formula  space group  case  theory  remark  result
normal Si-O bond close to the Si(001)/Si₄O₅N₂ interface  -  1.3 Å into the Si from interface 2, total charge 0, reaction: Si-O + H2 → Si-H + H-O  HISS + transition-state theory with a kT/h prefactor  one path at one site in one model; not checked against measurements  log10 k_f (k_f in s⁻¹, ZPE-corrected) at 125 °C -3.4; log10 k_f (k_f in s⁻¹, ZPE-corrected) at 400 °C 3.5; log10(k_rev/s⁻¹) with zero-point energy correction at 125 °C -1.6; log10(k_rev/s⁻¹) with zero-point energy correction at 400 °C 4.6
β-Ga2O3  C2/m  Be on Ga's site next to Sn on Ga's site, charge +1, spin 1/2, on the Ga site with 4 O at a mean 1.84 Å and the Ga site with 6 O at a mean 2.00 Å, about Cs symmetry, nucleus: Ga with 6 O at 1.94 to 2.09 Å, 4.18 Å from the atom with the most spin, mean of 2 alike  HSE06  -  C_Q(⁶⁹Ga) 9.81 MHz; EFG asymmetry parameter η 0.35; atomic spin population (Voronoi partitioning) 0.000 electrons
single In atom adsorbed at a close-packed step of Nb(110)  -  -  r2SCAN+rVV10  this method missed its lab check on barriers; the program warned about an electronic state; the slab's magnetism may be an artefact  hopping activation energy on the upper side of the step, on the terrace 0.123 eV; downhill hopping barrier across the step, from the upper edge 0.633 eV; excess energy of the hop-down transition state over the terrace-hop transition state 0.508 eV; step-down diffusion barrier via atomic exchange, relative to the upper-edge site 0.508 eV; Ehrlich–Schwoebel barrier for exchange (step-descent saddle energy minus terrace saddle energy) 0.383 eV
metathesis reaction MoH₃Cl₂ + AlH₃ → MoH₄Cl + AlH₂Cl in the gas phase  -  -  collision-limit rate theory on CCSD(T)//ωB97X-D3(BJ)  not checked against measurements; no saddle was found, and the real rate may be far lower; the pair may lose H2 instead; one step's saddle wasn't found in DFT; the pair may be trapped as a complex  upper bound on log10(k_∞/cm³ molecule⁻¹ s⁻¹) at 100 °C -9.4; upper bound on log10(k_∞/cm³ molecule⁻¹ s⁻¹) at 200 °C -9.3; upper bound on log10(k_∞/cm³ molecule⁻¹ s⁻¹) at 300 °C -9.3; upper bound on log10(k_∞/cm³ molecule⁻¹ s⁻¹) at 400 °C -9.3
O vacancy close to the SiO₂/Al₀.₂₅Ga₀.₇₅N interface for the two polar orientations of Al₀.₂₅Ga₀.₇₅N  -  3.0 Å into the amorphous SiO2 from interface 1, the metal face, (0001), of Al0.25Ga0.75N against SiO2, total charge 0, reaction: Si-Si + a free H atom → Si• + H-Si, or a bridge of H  r2SCAN + transition-state theory with a kT/h prefactor  one path at one site in one model; not checked against measurements  log10 k_f (k_f in s⁻¹, ZPE-corrected) at 125 °C 10.7; log10 k_f (k_f in s⁻¹, ZPE-corrected) at 400 °C 11.8; log10(k_rev/s⁻¹) with zero-point energy correction at 125 °C 4.6; log10(k_rev/s⁻¹) with zero-point energy correction at 400 °C 8.2
Si₂H₆ on the bare (111) surface of bixbyite In₂O₃  -  molecular adsorption, coverage 0.56 nm⁻²  HSE06-D3//r2SCAN+rVV10  not checked against measurements; at best metastable, as a reacted form is lower in r2SCAN+rVV10  adsorption energy E_ads (negative = exothermic) -0.81 eV
alpha-Al₂O₃  R3̄c  complex of Hf incorporated on the Al sublattice and La incorporated on the Al sublattice (HfAl–LaAl), charge 0, spin 1/2, about C3 symmetry, nucleus: Hf with 6 O at 2.06 to 2.11 Å, part of the defect and with the most spin  PBEsol on HSE06 geometries  hardly checked against measurements for such a metal; the orbital term is left out, and may be large; the isotropic part lacks core polarization  ¹⁷⁷Hf Fermi contact hyperfine interaction 34.5 MHz; dipolar ¹⁷⁷Hf hyperfine coupling constant T (A∥ = a_iso + 2T) 11.2 MHz
Ir growth on Ir(111) by thermal ALD with successive exposures to Ir(hexafluoroacetylacetonate)(CO)₂, HI and H₂  -  doses: 10 Pa for 2 s then 100 Pa for 10 s then 100 Pa for 10 s, with 5 s purges, hfac: hexafluoroacetylacetonate  a mean-field microkinetic model on r2SCAN+rVV10//rev-vdW-DF2 (worse than guessing on published processes)  this model missed its lab check; the model has no sink for the precursor's carbon, so any that stays limits growth; self-limited growth  net Ir growth per cycle at 200 °C 0.38 atoms/nm²; net Ir growth per cycle at 300 °C 3.0 atoms/nm²; net Ir growth per cycle at 400 °C 3.3 atoms/nm²
HfZrO4  Pc  C on O's site, on the O site with 2 Hf + 2 Zr neighbours at a mean 2.19 Å, net spin 1 μB at charge -1 and 0 μB at charge -2  HISS  one charge is never the lowest (negative U); such values missed their lab check  classical (Franck-Condon) emission energy for radiative electron capture at charge -1 1.74 eV; vertical photoionisation energy for electron release from charge state -2 3.95 eV
monoclinic ZrO₂  -  Ni incorporated on the Zr sublattice (NiZr), charge 0, spin 1, about C1 symmetry, nucleus: O with 1 Ni at 2.10 Å and 3 Zr at 2.10 to 2.22 Å, 2.1 Å from the atom with the most spin  PBEsol on HSE06 geometries  a lower, rearranged state exists; not a gapped ground state in this method  Fermi contact hyperfine coupling a_iso of ¹⁷O -25.2 MHz; uniaxial hyperfine constant b of the oxygen-17 nucleus (A∥ = a + 2b) -7.67 MHz; nuclear quadrupole coupling constant of ¹⁷O -2.41 MHz; atomic spin population (Voronoi partitioning) 0.105 electrons
interstitial C at the coincidence interface of Si-terminated CoSi2(111) with bcc Ta(110)  -  A = 1.22 nm² per solute, coincidence lattice of 5:8 surface meshes, azimuthal rotation 24.7°, Ta strained by 0.5% and -1.5%  r2SCAN  not checked against measurements; an idealized interface, with no sites tried inside the Ta; it's nearly two separate defects in one place; on the faces it's nearly two separate defects; the conductor would break within itself first  free-surface segregation energy from its most stable form, which pushes one Co off its site into an interstice, in bulk CoSi2 (negative if bound) (solute on the CoSi2 fracture surface) -1.30 eV
MgF2(110)  -  ligand transfer F* + GaCl3 → Cl* + GaFCl2, which hands Cl to a top Mg atom (originally bonded to 5 F), 1.58 nm² cell  HSE06-D3(BJ)//r2SCAN+rVV10  not checked against measurements  binding energy of the reactant on the surface before reaction (negative if bound) -1.76 eV
bare Ge(100) slab with p(2×2) dimer buckling  -  surface Ge atom (bonded to 3 Ge, and to Al of the adsorbate; 0.2 Å below the adsorbate-free surface's top heavy atom) beside intact adsorbed AlMe2(OiPr), at a coverage of 0.78/nm²  r2SCAN on r2SCAN+rVV10 geometries  -  initial-state Bader charge of Ge (no core hole) -0.34 e; Bader charge on core-ionised Ge, counting the hole's positive charge -0.56 e
amorphous InGaZnO_x (In/Ga/Zn molar ratio 10/1/1)  -  O atom (bonded to 4 In; 3.15 Å from the defect) at an O vacancy (charge 0; the missing O was bonded to 2 In and 1 Ga; nearest metals In at 1.7 Å, Ga at 1.8 Å, In at 2.6 Å, Zn at 3.7 Å and Ga at 3.8 Å)  HSE06 on r2SCAN geometries  such values missed their lab check; a learned potential made the glass  C_Q(¹⁷O) -3.51 MHz
amorphous gallium-zinc oxide (1:5 Ga:Zn)  -  H atom (neighbours Zn at 1.69 Å (which has 3 O), Zn at 1.74 Å (3 O); nearest O at 2.42 and 2.66 Å) at an O vacancy holding one H (charge -1; as H on metal; the missing O was bonded to 1 Ga and 3 Zn; nearest metals Ga at 1.6 Å, Zn at 1.7 Å, Zn at 2.1 Å, Zn at 2.2 Å and Zn at 3.0 Å)  HSE06 on r2SCAN geometries  such values missed their lab check, which had only other elements; a learned potential made the glass; it may ionize in a larger cell; metals trap two of the electrons, and in HSE06 such forms are almost never as stable as charge +1  C_Q(²H) 0.053 MHz; EFG asymmetry parameter η 0.24
Mo1 Si2  I4/mmm  vacancy-mediated migration of Os, substitutional on the Mo site, paired with a Mo vacancy, chemical potentials limited by the elemental phases or spontaneous vacancy formation, competing compounds neglected  r2SCAN  this method missed its lab check; may not be converged with the cell's size; an upper bound; diffusion in real samples may be far faster  diffusion activation energy at the equilibrium vacancy concentration under Mo-rich conditions 10.11 eV; diffusion activation energy at the equilibrium vacancy concentration under Si-rich conditions 8.70 eV
ordered In₀.₅Al₀.₅P  P4̄m2  Pd incorporated on the Al sublattice (PdAl), each chemical potential set to the energy per atom of the pure element  r2SCAN with HSE06 band edges  not checked against measurements  formation energy (E_F = E_g/2) 2.28 eV; favoured charge state with the Fermi energy at the middle of the band gap -1 e
initially clean rutile GeO₂(110) with 8.4 adsorbed HF molecules per nm²  -  1.07 nm² slab cell  r2SCAN+rVV10  sensitive to the slab's thickness  VBM of the upper half of the slab vs. vacuum -8.52 eV; lowest empty level of the top half of the slab, measured from vacuum -5.01 eV
(001)-oriented polar orthorhombic ZrO₂ film (space group Pca2_1) between two short-circuited RhAl(110) electrodes  -  8 cation planes thick, CsCl-type RhAl strained to fit the film, abrupt single-domain model, polarization counted from cubic fluorite, polarized from bottom to top, with one O moved from the film's outermost layer into the electrode at the top interface, one per 80 Å², neutral cell  PBEsol with a finer k-mesh on r2SCAN+rVV10 geometries  the same calculation in r2SCAN+rVV10 missed its lab check; an electrode reconstructed; the defect may be spread over several sites; includes a slide or shear of the stack  O transfer energy from the film into the electrode 2.70 eV
wurtzite GaN  P63mc  Ge on Ga's site next to interstitial N, charge +1, spin 1/2, about C1 symmetry, nucleus: N with 4 Ga at 1.93 to 1.96 Å, 2.82 Å from the atom with the most spin  PBEsol on HSE06 geometries  -  isotropic part of the nitrogen-14 hyperfine tensor 8.51 MHz; ¹⁴N anisotropic hyperfine constant b (A∥ = a + 2b) 2.33 MHz; C_Q(¹⁴N) 0.41 MHz; atomic spin population (Voronoi partitioning) 0.045 electrons
La₂O₃(0001) (hexagonal phase, clean surface)  -  Ru atom (bonded to 4 O, and to O of the surface) of intact adsorbed RuO4, at a coverage of 0.83/nm²  HSE06 ΔSCF on r2SCAN+rVV10 geometries  not checked against measurements; a little less sure, as it converged slowly; less sure for a transition metal in a compound  Ru 3d5/2 binding energy shift relative to Ru bonded to 4 O in gas-phase RuO₄ -4.01 eV
amorphous indium-gallium oxide (1:1 In:Ga)  -  O atom (neighbours Ga at 1.91 Å (which has 5 O), In at 2.09 Å (6 O), In at 2.11 Å (5 O)), pristine, quenched model 5, 1 eV broadening, energies calibrated against the measured ZnO peak  r2SCAN with half a core hole  such values missed their lab check; a learned potential made the glass  E_onset (O K-edge, σ = 0.25 Mb) 531.56 eV; centre of gravity of the oxygen K-edge X-ray absorption spectrum over 528–548 eV 538.88 eV; energy position of peak 1 of 2 in the O K-edge X-ray absorption near-edge structure 533.2 eV; O K-edge photoabsorption peak location (no. 2 of 2) 540.5 eV
tellurobismuthite (Bi₂Te₃)  -  K at an interstitial site (Kᵢ), each chemical potential set to the energy per atom of the pure element  HSE06  a lower state may be missing; not checked against measurements  formation energy (E_F = E_g/2) -0.58 eV; favoured charge state with the Fermi energy at the middle of the band gap 1 e; formation energy at the VBM for charge state +1 -1.02 eV
amorphous HfO2 with 6.7 OH per nm²  -  band of the Hf-O stretch of OH bonded to two Hf (one mode per cell) at the reacting site after the step O-H* + HfCl4 → O-HfCl3* + HCl, 1.2 nm² cell  rev-vdW-DF2  not checked against measurements; one small patch, and a learned potential made the glass; the product may have lower forms; less sure, as it couples to atoms that were held  IR intensity per cell with the field normal to the surface 2.8 km/mol
orthorhombic Hf0.5Zr0.5O2(100) on amorphous SiO2  -  Si atom (bonded to 4 O at 1.59 to 1.80 Å; 2.7 Å from the defect's centre; 4.5 Å into the amorphous SiO2 from the interface) at an O vacancy (charge +2; 5.7 Å into the amorphous SiO2 from the interface) in a stack  PBEsol ΔSCF on HSE06 geometries  atoms' shifts narrowly missed their lab check; one small model of the interface; the alloy is an ordered stand-in; includes a wider rearrangement of the stack; the frozen core made Si's shifts 12% too large in test molecules  change in the same atom's Si 2p binding energy on introducing the defect 1.17 eV; initial-state Si 2p binding energy shift relative to the same atom in the defect-free structure 1.38 eV; screening part of the defect-induced Si 2p core-level shift (same atom, with vs. without the defect) -0.21 eV
an SnS-type monolayer of SnGeTe2 (Ge and Te above, Sn and Te below)  -  in a form with no polar shift, on the polar form's lattice  PBEsol  not checked against measurements  total energy minus that of the polar form 26.38 meV per 4-atom cell
CoSi2  Fm-3m  randomly placed Zn atoms on Co sites, 2.9 per 100 lattice sites, or 9% of the Co sites, atoms at rest, averaged over directions  LDA + Kubo-Greenwood on PBEsol geometries  the extrapolation to zero broadening is over 20% unsure  residual resistivity ρ_0 7.8 uOhm cm; specific residual resistivity of the defects ρ_0/c 2.7 μΩ cm per % of sites
amorphous In-Ga-Zn oxide (In:Ga:Zn = 3:1:1)  -  O atom (bonded to 3 In and 1 Zn; 3.72 Å from the defect) at interstitial H (charge +1; as a hydroxyl; nearest metals In at 2.4 Å, Zn at 2.6 Å, In at 2.6 Å, In at 2.9 Å and Ga at 3.0 Å)  HSE06 on r2SCAN geometries  such values missed their lab check; a learned potential made the glass  C_Q(¹⁷O) -1.96 MHz
4H-SiC  P6₃mc  Sn incorporated on the C sublattice (SnC), polytype: 4H, site: C (hexagonal), charge: +2 e  PBEsol (partly with r2SCAN force constants) + T-matrix  not checked against measurements; the defect's scattering is probably a little low; a charged defect's resonance can depend on the cell's size; rough, as its electronic state depends on the k-points; the force constants are rough; sensitive to a small gap between the defect's levels  frequency of the lowest phonon-scattering resonance, sharp or broad, determined from scattering phase shifts 2.6 THz
near-interface V_Si in the HfO₂/SiO₂/Si(110) gate stack  -  0.8 Å into the Si from interface 1, the upper (110) face of Si against SiO2, at a site bonded to 1 O + 3 Si  HISS  one site in one model; includes a wider rearrangement of the stack; the same calculation in HSE06 missed its lab check  defect level (+2/0) above E_V of silicon 0.01 eV
single substitutional Co impurity in the surface plane of Cu(111)  -  -  r2SCAN+rVV10 on rescaled rev-vdW-DF2 geometries  the same calculation in rev-vdW-DF2 missed its lab check on pure metals  formation energy of substitutional Co with respect to elemental solid Cu and ferromagnetic bulk Co 0.84 eV
ordered Ga₀.₇₅Al₀.₂₅P  P4̄3m  Pt incorporated on the Ga sublattice (PtGa), ordered alloy  DD-RSH-CAM  spin-orbit coupling matters here, and is left out; less sure for a partly filled d or f shell  donor level (+/0) above E_v 0.63 eV; donor ionization energy (+/0) 1.74 eV; acceptor ionization energy (0/-) 1.19 eV; acceptor level (0/-) below E_c 1.19 eV; double acceptor level (-/2-) above E_v 1.59 eV; double acceptor level (-/2-) below E_c 0.78 eV